Simulation summary

V6AlGe in Pm-3 / r2SCAN+rVV10 / adhesion energy per unit area on MgO(001) at the r²SCAN+rVV10 level 1.32 J/m2 / wetting ratio with the (001) surface of MgO calculated using r2SCAN with rVV10 nonlocal correlation 0.27
C2/m In2Si2O7(010)/P42/mnm SnO2(110) stack / r2SCAN+rVV10 with HSE06 band edges / band offset VBM(film) − VBM(substrate) 0.104 eV / band offset CBM(film) − CBM(substrate) 2.03 eV
P4/nmm NaMgAs(001)/P-4m2 AlInP2(100) [zincblende (110)] stack / r2SCAN+rVV10 with HSE06 band edges / band offset VBM(film) − VBM(substrate) 1.17 eV / band offset CBM(film) − CBM(substrate) 0.736 eV
Fm-3m Pd(111)/Ibam Ba2ZnSb2(010) interface / r2SCAN+rVV10 (remark: this method failed a lab check: work of separation) / ideal work of separation 2.05 J/m2
Fm-3m Ag(111)/I4/mmm SrO2(001) Schottky contact / r2SCAN+rVV10 with HSE06 band edges (remark: this method failed a lab check: a barrier's change between two metals on one substrate) / electron Schottky barrier 3.38 eV / hole Schottky barrier 1.33 eV
F-43m SiGe(110)/Cmcm Ca3VN3(001) interface / r2SCAN+rVV10 / ideal work of separation 1.87 J/m2 / minimum interfacial distance 1.80 Å / interface dipole Δ 2.20 eV
P21/m In6S7(001)/Pnnm InS(010) interface / r2SCAN+rVV10 / ideal work of separation 0.783 J/m2 / minimum interfacial distance 2.54 Å / interface dipole Δ -1.07 eV
P-1 HfZrO4(001) [baddeleyite (001)]/R-3c PrAlO3(01-12) interface / r2SCAN+rVV10 / minimum interfacial distance 1.89 Å